{"compound": "InGaAs2", "system": "recoiling In atom, CuAu-ordered zinc blende structure, bonded to 4 As, 144-atom cell at 0 K, kicked along [-0.52 -0.3 1], 24° from pointing at a bonded neighbour, on a line that passes 1.1 Å from the As atom 2.4 Å ahead", "method": "r²SCAN molecular dynamics", "remark": "not checked against measurements", "minimum recoil energy to leave any persistent lattice defect [eV]": 16.4, "threshold displacement energy for Frenkel pair formation (not necessarily involving the struck atom) [eV]": 16.4}
{"compound": "SiC", "space_group": "P63mc", "system": "recoiling C atom, 4H polytype, on one of the polytype's inequivalent sites, bonded to 4 Si, 192-atom cell at 0 K, kicked about 3° off [10-10], 59° from pointing at a bonded neighbour, on a line that passes 0.7 Å from the Si atom 3.5 Å ahead", "method": "r²SCAN molecular dynamics", "remark": "not checked against measurements", "minimum recoil energy to leave any persistent lattice defect [eV]": 31.1, "threshold displacement energy for Frenkel pair formation (not necessarily involving the struck atom) [eV]": 31.1}
{"compound": "WS2", "system": "W primary knock-on atom (PKA), 2H polytype, 6-fold S-coordinated, 150-atom supercell at 0 K, r2SCAN+rVV10 lattice constants, recoil along [1 -0.71 -0.29 -0.73], 24° from the nearest bond direction, impact parameter 1.0 Å to the S atom 2.2 Å ahead", "method": "r²SCAN molecular dynamics", "remark": "not checked against measurements", "minimum recoil energy to leave any persistent lattice defect [eV]": 18.0, "threshold displacement energy for Frenkel pair formation (not necessarily involving the struck atom) [eV]": 18.0}
{"compound": "MoS2", "system": "Mo primary knock-on atom (PKA), 2H phase, CN = 6 (S), 150-atom supercell, T = 0 K, r2SCAN+rVV10 lattice parameters, v₀ ∥ [-1 0.73 0.27 -0.02], 55° from a bond axis, miss distance 0.8 Å to the Mo atom 3.1 Å ahead", "method": "r²SCAN molecular dynamics", "remark": "not checked against measurements", "minimum recoil energy to leave any persistent lattice defect [eV]": 41.0, "threshold displacement energy for Frenkel pair formation (not necessarily involving the struck atom) [eV]": 41.0}